Simulation summary

| Formula | Method | Remark | Result |
|---|---|---|---|
| Tc(0001) [P6₃/mmc]/PrPt₂(111) [Fd3̄m] junction | r²SCAN+rVV10 | - | work per unit area to separate the interface into two free surfaces 3.32 J/m2; d_min (film–substrate) 2.69 Å; work function difference (Tc minus PrPt₂) 0.76 eV |
| Pt(001) in contact with MnP-type PtSi(011) | r²SCAN+rVV10 | this method failed its lab check | reversible work per unit area to separate the interface into two free surfaces 4.05 J/m2; work of adhesion (capped at twice the metal surface energy) 4.05 J/m2; Young contact angle θY 52 degrees |
| MgB₇(001) [Imma] grown on SnSb₂Te₄(0001) [R3̄m] | r²SCAN+rVV10 with HSE06 band edges | - | valence-band offset (MgB₇ minus SnSb₂Te₄) -0.51 eV; conduction-band offset (MgB₇ minus SnSb₂Te₄) 1.42 eV |
| MgMoN₂(101̄2) [P6₃/mmc]/SrZrO₃(010) [Pnma] junction | r²SCAN+rVV10 | - | work per unit area to separate the interface into two free surfaces 1.87 J/m2; d_min (film–substrate) 2.02 Å; interface dipole potential step ΔV 1.24 eV |
| Cu(001) on MgF2(101) (rutile structure) | r²SCAN+rVV10 | - | interface spacing 2.21 Å |
| F-43m AlAs(100) on F-43m CuBr(100), fit 2 | hybrid DFT (HSE06) | not checked against measurements | valence-band offset (AlAs minus CuBr) -0.40 eV; conduction-band offset (AlAs minus CuBr) -0.60 eV |
| Hf₂Au/InGaP₂(110) interface | DFT (r2SCAN) | - | areal energy density of the interface -0.09 J/m2 |
| Au(111) in contact with B-terminated CuAl2-type Ta₂B(001) | r²SCAN+rVV10 | - | reversible work per unit area to separate the interface into two free surfaces 2.98 J/m2; work of adhesion (capped at twice the metal surface energy) 2.45 J/m2; Young contact angle θY 0 degrees; interface spacing 1.75 Å |